Formula & Symmetry & Theory & Remark & Magnetization M [μB/atom] \\
\hline
RhSc4Te & Pnma & r2SCAN+rVV10 & - & 0.00 \\
Ho3AsS2 & Immm & r²SCAN & 4f moments left out & 0.00 \\
SnPd2Pa2 & P4/mbm & r²SCAN & - & 0.00 \\
PtAgO2 & P2/m & r²SCAN & - & 0.00 \\
Ca6MnScB6O18 & P-1 & r2SCAN+U & the magnetic order is undecided & 0.12 \\
TiRh2Si & I4/mmm & r²SCAN & - & 0.00 \\
RhSbTe & P2_13 & r²SCAN & - & 0.00 \\
OsZrGe & P-62m & r²SCAN & - & 0.00 \\